When a nanosheet of trigonal HfSeTe [P3m1] (1 layer) is calculated with rSCAN, the computed Eg is 0.00 eV. We ran LDA on a nanosheet of monoclinic VScAs₂Cl₂ [Pm] (1 layer) and found that its computed Eg is 0.00 eV. When the (010) monoclinic ZrHfSi₂ surface [P2₁/m] (5.7 Å film) is calculated with WC, the computed Eg is 0.00 eV. We ran PBEsol on the (11-20) NiAs-type CuSn surface (4.1 Å film) and found that its computed Eg is 0.00 eV.